Relaxed structures from a DFT study of CoCp(CO)2 adsorbed on a free monolayer of h-BN

They can include metastable forms and reference structures, such as a clean host or a free molecule. Learned potentials proposed many of the starting structures, and made any amorphous part.

A slab (B25C7CoH5N25O2), relaxed in r2SCAN+rVV10 with the first atom held:
65
Lattice="12.5026 0 0 -6.2513 10.8276 0 0 0 21" pbc="T T F"
B 0 1.444 5.028
N 1.252 0.722 5.044
N 8.753 0.722 5.028
N 11.254 0.722 5.012
B 7.505 1.442 5.044
B 10.004 1.443 5.014
N 0.001 2.888 5.026
N 2.502 2.888 5.048
N 7.504 2.888 5.042
N 10.004 2.887 4.997
B -1.249 3.609 5.009
B 1.251 3.61 5.034
B 6.253 3.608 5.042
B 8.756 3.608 5.016
N -1.248 5.053 5.005
N 1.252 5.053 5.017
N 3.753 5.053 5.048
N 6.253 5.053 5.043
N 8.753 5.053 5.006
B -2.497 5.772 5.016
B 0.003 5.773 5.024
B 2.501 5.774 5.039
B 5.001 5.775 5.048
B 7.504 5.774 5.024
N -2.499 7.218 5.043
N 0.002 7.218 5.045
N 2.502 7.218 5.047
N 5.003 7.218 5.048
N 7.504 7.218 5.039
B -3.749 7.941 5.039
B 3.752 7.941 5.048
B 6.252 7.941 5.045
N 3.752 9.384 5.043
N 6.253 9.384 5.044
B -5 10.107 5.047
B 2.503 10.106 5.044
B 5.002 10.107 5.035
N 3.752 0.722 5.062
N 6.253 0.722 5.06
B 2.501 1.444 5.053
B 5.003 1.443 5.059
N 5.003 2.887 5.055
B 3.751 3.609 5.051
B -1.247 7.94 5.05
B 1.252 7.94 5.051
N -3.749 9.384 5.051
N -1.249 9.384 5.062
N 1.252 9.384 5.056
B -2.499 10.106 5.059
B 0.003 10.105 5.06
H 7.373 4.455 7.634
H -3.51 6.604 7.62
O 10.197 1.41 8.085
O 0.213 4.713 8.111
C 10.109 2.526 8.353
C -0.889 4.5 8.368
C 8.001 4.792 8.444
C 8.846 5.914 8.437
Co 9.977 4.184 8.77
C 8.152 4.139 9.718
C -2.979 5.958 9.706
H 7.649 3.232 10.016
H -2.243 6.693 9.993
C 9.062 4.885 10.512
H 9.375 4.655 11.517

A slab (B25C7CoH5N25O2), relaxed in r2SCAN+rVV10 with the first atom held:
65
Lattice="12.5026 0 0 -6.2513 10.8276 0 0 0 21" pbc="T T F"
B 0 1.444 5.028
N 1.251 0.719 5.048
N 8.754 0.72 5.043
N 11.254 0.719 5.015
B 7.503 1.443 5.041
B 10.004 1.444 5.023
N 0.002 2.885 5.015
N 2.502 2.885 5.046
N 5.003 2.885 5.049
N 7.503 2.885 5.025
N 10.003 2.885 5.005
B -1.249 3.606 5.016
B 1.251 3.608 5.029
B 3.752 3.607 5.047
B 6.254 3.607 5.039
B 8.753 3.607 5.018
N -1.249 5.05 5.03
N 1.252 5.051 5.017
N 3.752 5.051 5.041
N 6.253 5.05 5.037
N 8.753 5.051 5.016
B -2.499 5.771 5.03
B 0.002 5.771 5.034
B 2.501 5.771 5.035
B 5.003 5.771 5.042
B 7.504 5.771 5.033
N -2.499 7.216 5.041
N 0.002 7.216 5.044
N 2.502 7.216 5.043
N 5.003 7.216 5.042
N 7.503 7.216 5.039
B -3.749 7.936 5.042
B -1.249 7.937 5.047
B 1.251 7.937 5.046
B 3.752 7.936 5.043
B 6.253 7.936 5.04
N -3.749 9.382 5.046
N 1.252 9.382 5.05
N 3.752 9.382 5.042
N 6.253 9.382 5.037
B -4.998 10.103 5.038
B 2.501 10.104 5.041
B 5.003 10.105 5.026
N 3.752 0.72 5.057
N 6.253 0.72 5.053
B 2.502 1.443 5.051
B 5.003 1.442 5.053
N -1.249 9.382 5.054
B -2.498 10.104 5.052
B 0.001 10.104 5.053
H 0.22 0.057 7.571
H 3.805 10.553 7.705
O 8.838 3.652 8.092
O 0.44 4.271 8.112
C 12.088 0.279 8.414
C 9.774 3.037 8.36
C -0.275 3.406 8.371
C 10.696 0.106 8.485
Co 11.164 2.124 8.776
C 0.016 0.857 9.659
C 10.262 0.568 9.779
H 1.032 1.132 9.898
H 9.239 0.583 10.124
C 11.394 0.993 10.518
H 11.398 1.385 11.521

A slab (B25C7CoH5N25O2), relaxed in r2SCAN+rVV10 with the first atom held:
65
Lattice="12.5026 0 0 -6.2513 10.8276 0 0 0 21" pbc="T T F"
B 0 1.444 5.028
N 1.251 0.723 5.028
N 3.752 0.723 5.023
N 6.252 0.723 5.021
N 8.753 0.723 5.025
N 11.253 0.723 5.027
B 2.501 1.444 5.019
B 5.003 1.444 5.006
B 7.503 1.445 5.02
B 10.003 1.445 5.027
N 0.001 2.889 5.029
N 2.502 2.889 5.006
N 5.002 2.888 4.988
N 7.502 2.889 5.014
N 10.003 2.889 5.029
B -1.25 3.611 5.031
B 1.25 3.61 5.015
B 3.752 3.613 4.979
B 6.253 3.612 4.993
B 8.753 3.612 5.019
N -1.249 5.054 5.036
N 1.251 5.054 5.025
N 3.751 5.054 4.965
N 6.252 5.054 4.982
N 8.753 5.054 5.011
B -2.501 5.776 5.029
B 0 5.776 5.034
B 2.503 5.777 4.998
B 5.002 5.776 4.985
B 7.503 5.776 5.003
N -2.5 7.22 5.034
N 0.001 7.219 5.038
N 2.502 7.219 5.009
N 5.002 7.219 4.996
N 7.502 7.22 5.005
B -3.751 7.94 5.026
B -1.25 7.941 5.038
B 1.252 7.941 5.028
B 3.752 7.942 5.004
B 6.252 7.941 5.008
N -3.75 9.385 5.032
N -1.249 9.385 5.037
N 1.251 9.385 5.029
N 3.752 9.385 5.001
N 6.252 9.385 5.02
B -5.001 10.106 5.028
B -2.5 10.106 5.033
B 0.001 10.106 5.031
B 2.503 10.106 5.02
B 5.001 10.106 5.018
H 4.333 2.835 7.587
H 2.122 4.365 7.697
O 7.299 5.841 8.077
O 3.835 8.129 8.094
C 6.191 5.675 8.34
C 4.12 7.043 8.349
C 4.006 3.434 8.422
C 2.852 4.232 8.48
Co 4.546 5.433 8.758
C 4.712 3.596 9.665
C 2.835 4.885 9.765
H 5.652 3.129 9.913
H 2.082 5.582 10.099
C 3.962 4.458 10.511
H 4.225 4.763 11.51

A slab (B25C7CoH5N25O2), relaxed in r2SCAN+rVV10 with the first atom held:
65
Lattice="12.5026 0 0 -6.2513 10.8276 0 0 0 21" pbc="T T F"
B 0 1.444 5.028
N 1.252 0.722 5.036
N 3.752 0.722 5.04
N 6.252 0.722 4.991
N 8.753 0.722 5.007
N 11.254 0.722 5.018
B 2.501 1.444 5.042
B 5.004 1.445 5.02
B 7.503 1.444 5.012
B 10.004 1.444 5.021
N 0.001 2.887 5.038
N 5.003 2.887 5.034
N 7.503 2.887 5.025
N 10.003 2.887 5.028
B -1.25 3.608 5.043
B 3.753 3.609 5.05
B 6.254 3.61 5.033
B 8.753 3.609 5.037
N 6.253 5.053 5.032
B 7.502 5.774 5.05
B 1.252 7.94 5.042
N -3.75 9.384 5.047
N -1.249 9.384 5.035
N 1.251 9.384 5.024
N 3.752 9.384 5.041
N 6.253 9.384 5.046
B -5.001 10.106 5.043
B -2.5 10.105 5.034
B 0.002 10.108 5.01
B 2.503 10.108 5.023
B 5.002 10.107 5.036
N 2.502 2.887 5.05
B 1.251 3.609 5.051
N -1.249 5.053 5.059
N 1.252 5.053 5.061
N 3.752 5.053 5.057
N 8.753 5.053 5.052
B -2.5 5.774 5.059
B 0.001 5.773 5.061
B 2.503 5.774 5.06
B 5.004 5.774 5.051
N -2.499 7.218 5.059
N 0.001 7.219 5.058
N 2.502 7.218 5.056
N 5.002 7.219 5.055
N 7.503 7.218 5.056
B -3.75 7.939 5.055
B -1.25 7.939 5.051
B 3.753 7.941 5.051
B 6.253 7.94 5.053
H 4.574 0.057 7.651
H 0.511 9.318 7.665
O 9.744 1.419 8.113
O 6.363 3.831 8.121
C 8.629 1.292 8.371
C 6.609 2.735 8.375
C 0.161 9.942 8.472
C -0.981 10.759 8.465
Co 6.974 1.11 8.783
C 5.216 0.617 9.73
C 0.818 10.119 9.741
H 4.463 1.335 10.017
H 1.739 9.64 10.037
C 6.304 0.187 10.533
H 6.53 0.512 11.535

A slab (B25C7CoH5N25O2), relaxed in r2SCAN+rVV10 with the first atom held:
65
Lattice="12.5026 0 0 -6.2513 10.8276 0 0 0 21" pbc="T T F"
B 0 1.444 5.028
N 1.25 0.722 5.027
N 11.251 0.721 5.013
B 2.501 1.443 5.048
B 10.004 1.445 5.044
N 0 2.887 5.03
B -1.249 3.61 5.046
N -1.251 5.053 5.049
B -5 10.108 5.048
B 5.001 10.108 5.036
N 3.751 0.722 5.052
N 6.251 0.722 5.083
N 8.752 0.722 5.073
B 4.999 1.444 5.075
B 7.5 1.444 5.081
N 2.5 2.887 5.058
N 5 2.887 5.083
N 7.501 2.887 5.087
N 10.002 2.887 5.058
B 1.25 3.609 5.053
B 3.749 3.608 5.079
B 6.25 3.609 5.089
B 8.752 3.609 5.077
N 1.25 5.053 5.069
N 3.75 5.053 5.088
N 6.251 5.053 5.093
N 8.752 5.053 5.081
B -2.5 5.774 5.071
B -0.001 5.774 5.069
B 2.499 5.773 5.083
B 5 5.773 5.091
B 7.502 5.774 5.086
N -2.501 7.219 5.078
N 0 7.218 5.08
N 2.5 7.218 5.085
N 5 7.219 5.085
N 7.501 7.218 5.081
B -3.75 7.941 5.076
B -1.25 7.94 5.08
B 1.249 7.939 5.083
B 3.749 7.939 5.079
B 6.251 7.94 5.07
N -3.751 9.384 5.068
N -1.251 9.384 5.079
N 1.25 9.384 5.081
N 3.75 9.384 5.065
N 6.251 9.384 5.051
B -2.501 10.107 5.067
B -0.001 10.106 5.081
B 2.499 10.105 5.068
H 9.735 0.367 7.638
H 5.52 9.438 7.726
O 2.484 1.219 8.128
O -0.596 3.987 8.148
C 1.363 1.214 8.392
C -0.48 2.87 8.403
C 10.401 0.196 8.469
C 5.211 10.104 8.516
Co -0.299 1.214 8.808
C 10.386 0.908 9.719
C 5.852 10.239 9.799
H 9.699 1.699 9.976
H 6.716 9.681 10.125
C 11.411 0.39 10.557
H 11.644 0.71 11.559

A slab (B25C7CoH5N25O2), relaxed in r2SCAN+rVV10 with the first atom held:
65
Lattice="12.5026 0 0 -6.2513 10.8276 0 0 0 21" pbc="T T F"
B 0 1.444 5.028
N 1.251 0.723 5.031
N 3.752 0.723 5.031
N 6.252 0.723 5.002
N 8.753 0.723 4.987
N 11.253 0.723 5.01
B 2.501 1.444 5.035
B 5.003 1.445 5.021
B 7.503 1.446 4.998
B 10.003 1.444 5.007
N 0.001 2.889 5.035
N 2.501 2.889 5.038
N 5.002 2.888 5.026
N 7.502 2.889 4.999
N 10.003 2.888 5.021
B -1.25 3.609 5.03
B 1.25 3.609 5.036
B 3.752 3.61 5.031
B 6.253 3.61 5.018
B 8.752 3.609 5.017
N -1.25 5.054 5.029
N 1.251 5.055 5.029
N 3.752 5.054 5.024
N 6.252 5.054 5.024
N 8.752 5.054 5.026
B -2.501 5.775 5.027
B 0 5.775 5.02
B 2.502 5.776 5.012
B 5.003 5.777 5.021
B 7.502 5.776 5.026
N -2.5 7.22 5.023
N 0.001 7.22 5.004
N 2.501 7.22 4.992
N 5.001 7.22 5.014
N 7.502 7.22 5.026
B -3.751 7.942 5.026
B -1.251 7.941 5.007
B 1.251 7.944 4.977
B 3.752 7.944 4.992
B 6.252 7.943 5.017
N -3.75 9.385 5.029
N -1.249 9.385 5.013
N 1.25 9.385 4.954
N 3.751 9.385 4.975
N 6.252 9.385 5.007
B -5.002 10.107 5.025
B -2.501 10.107 5.024
B 0.003 10.108 4.988
B 2.501 10.107 4.976
B 5.002 10.107 5.001
H 1.588 7.09 7.627
H -0.502 8.785 7.624
O 7.745 1.613 8.087
O 4.745 9.859 8.097
C 7.933 0.506 8.341
C 3.623 9.788 8.349
C 1.28 7.733 8.437
C 0.188 8.616 8.436
Co 1.959 9.693 8.752
C 1.95 7.868 9.703
C 0.178 9.299 9.703
H 2.842 7.336 9.995
H -0.53 10.06 9.995
C 1.242 8.804 10.501
H 1.491 9.112 11.503
